Simulation summary

Task: estimate the LDA result for BaSiCl5F (I4mm) (remark: doubtful: the cell and its end members may not have kept one structure).
Answer: energy of mixing from BaSiF6 and BaSiCl6 in the Fm-3m structure -8.078 meV/atom

Q: What does PBEsol give for orthorhombic ordered Sc₀.₂₅Al₀.₇₅N (Amm2)?
A: The lowest optical phonon at the zone centre (negative if imaginary) is 172.0 cm⁻¹, the mean lattice thermal conductivity at 300 K is 80.15 W/(m K) and the mean lattice thermal conductivity at 300 K with a single isotope of each element is 80.21 W/(m K).

Q: What does r2SCAN give for HfTa2Pt2S10 (C2/m) (+1.5% biaxial strain in the (100) plane, other dimensions held)?
A: The density of states within about 0.4 eV of the Fermi level is 0.314 states/eV per atom.

Q: What does r2SCAN+rVV10 give for orthorhombic GeHfO₈Pb₂ (Pmmm)?
A: The volume is 12.4 Å³ per atom.

Q: What does HSE06 give for triclinic ordered GaTe₀.₅S₂.₅ (P1)?
A: The calculated band gap is 2.56 eV.

Task: estimate the r2SCAN+D3(BJ) result for trigonal HfS₂Se₂Sn (P-3m1).
Answer: lattice constant a 3.703 Å, lattice constant c 12.10 Å, density 6.002 g/cm³, mean distance to the nearest neighbour 2.617 Å, shortest distance from S to its first shell of neighbours 2.582 Å and longest distance from S to its first shell of neighbours 2.582 Å

Q: What does HISS give for RbTaF6 (Fm-3m) (+2% uniaxial strain along [001], other dimensions held)?
A: The calculated band gap is 9.87 eV.

Task: estimate the GAM result for monoclinic ordered LuAgSe₁.₅S₀.₅ (Cm) (pressurized to 2 GPa).
Answer: volume 25.7 Å³ per atom

Q: What does SCAN give for cubic cadmium monoxide (CdO) (Fm-3m) (+1.2% biaxial strain parallel to (001))?
A: The density of states within about 0.2 eV of the Fermi level is 0.066 states/eV per atom, the energy relative to the unstrained cell is 2.338 meV/atom and the mean in-plane stress, positive in tension is 2.350 GPa.

Task: estimate the r2SCAN result for orthorhombic ordered BaZn₂AlSi₀.₅Ge₀.₅ (Amm2).
Answer: density of states within about 0.4 eV of the Fermi level 0.316 states/eV per atom, highest zone-centre vibration of the computed cell 320.9 cm⁻¹ and energy of mixing from BaZn2AlGe and BaZn2AlSi in the I4mm structure -1.271 meV/atom

Task: estimate the PET-OMat-S (machine-learned potential) result for tetragonal Ag₂AlSbTe₄ (I-4).
Answer: lowest optical phonon at the zone centre (negative if imaginary) 28.38 cm⁻¹

Q: What does PBEsol give for rhombohedral C₄TaV₂W (R3m)?
A: The volume is 9.7 Å³ per atom.

Q: What does PBEsol give for NaLuTe2 (R-3m)?
A: The mean electron effective mass is 0.41 electron masses.

Q: What does optB86b-vdW give for MnCoSe2 (P-4m2) (remark: doubtful)?
A: The net magnetic moment is 0.27 μB per atom.

Task: estimate the MACE-MPA-0 (machine-learned potential) result for cubic AuCa₄ (Pm-3m).
Answer: volume 39.1 Å³ per atom

Task: estimate the PBEsol result for tetragonal Al₈Cu₂RhTi (P422) (remark: without LO-TO splitting).
Answer: highest zone-center phonon frequency 353 cm⁻¹

Task: estimate the SevenNet-l3i5 (machine-learned potential) result for orthorhombic Pb₃SeTe₂ (Immm) (+2% biaxial strain parallel to (001)).
Answer: volume 34.4 Å³ per atom

Task: estimate the r2SCAN+SOC result for rhombohedral ordered Mg₀.₄Cd₀.₆Se (R-3m).
Answer: volume 22.0 Å³ per atom

Q: What does WC give for TiTaNbIr (F-43m)?
A: The volume is 15.9 Å³ per atom.

Q: What does PBEsol give for rhombohedral ordered Mg₀.₇₅Cd₀.₂₅O (R-3m)?
A: The lowest optical phonon at the zone centre (negative if imaginary) is 107.0 cm⁻¹, the mean electronic relative permittivity is 3.912, the long-wavelength refractive index (mean over directions) is 1.978 and the birefringence (extraordinary less ordinary index) is 0.012.

Task: estimate the optB88-vdW result for tetragonal ordered ZnSn₀.₅Si₀.₅P₂ (I-4).
Answer: calculated smallest direct gap 1.523 eV

Task: estimate the MGGAC result for monoclinic GeMoO₂ (C2/m) (-1% biaxial strain parallel to (010)).
Answer: calculated band gap 0.00 eV

Task: estimate the SCAN result for cubic AuHfNiZn (F-43m).
Answer: formation energy -0.46 eV per atom

Q: What does PBEsol give for τ-manganese aluminum (P4/mmm) (uniaxial [100] strain of -0.5%)?
A: The volume is 12.7 Å³ per atom.

Task: estimate the LDA result for monoclinic Au₂Pt (C2/m).
Answer: density of states within about 0.2 eV of the Fermi level 0.534 states/eV per atom

Q: What does HSE06+BSE give for M'-type yttrium orthotantalate (+1% biaxial strain parallel to (100))?
A: The binding energy of the lowest direct exciton is 1.128 eV and the refractive index at 589 nm with excitons is 2.182.

Q: What does TPSS give for cubic ordered FeSi₀.₇₅Ge₀.₂₅ (Im-3m)?
A: The energy of mixing from FeSi and FeGe in the Pm-3m structure is 34.14 meV/atom.

Task: estimate the HSE12 result for hexagonal Ag₂NiSn₂ (P-6m2).
Answer: volume 19.0 Å³ per atom

Task: estimate the r2SCAN result for cubic nickel orthogermanate (Ni₂GeO₄) (Fd-3m) (+2% biaxial strain parallel to (001)).
Answer: net magnetic moment 0.57 μB per atom

Measurements on unstrained NbPt (phase not stated) find a band gap of 0 eV (a metal, no gap).
Q: What does HSE06 give for NbPt (Pmma) (+5.4% shear strain between [010] and [001])?
A: The calculated band gap is 0.00 eV.

Task: estimate the PBEsol result for HfTiN2O (I4mm) (+1.6% biaxial strain in the (110) plane).
Answer: energy relative to the unstrained cell 8.801 meV/atom and mean in-plane stress, positive in tension 5.748 GPa

Task: estimate the PET-OMat-S+D3(BJ) (machine-learned potential) result for rhombohedral Br₆LuRb₃ (R-3).
Answer: formation energy -2.09 eV per atom